Calculated properties

| crystal | case | theory | remark | result |
|---|---|---|---|---|
| W-doped Mo(100) (one substitutional W in the topmost layer) | - | rev-vdW-DF2 | a whole plane shifted sideways, so it may depend on the slab's size | W z-coordinate relative to the top atoms of the clean slab (positive towards vacuum) -0.01 Å; distance of W from the ideal lattice position 0.30 Å; W–Mo nearest-neighbour distance 2.50 Å; W Bader charge -0.19 e; Δr_max (host atoms) 0.34 Å |
| W in place of one Si atom in the top plane of the Si-terminated C49-TiSi2(021) surface | axes a < c < b | rev-vdW-DF2 | the real surface would probably be partly covered by its own adatoms; metastable, as the impurity lies lower away from the site | W z-coordinate relative to the top atoms of the clean slab (positive towards vacuum) 0.08 Å; distance of W from the ideal lattice position 0.21 Å; W–Si nearest-neighbour distance 2.45 Å; W–Ti nearest-neighbour distance 2.64 Å; W Bader charge -0.50 e; Δr_max (host atoms) 0.18 Å |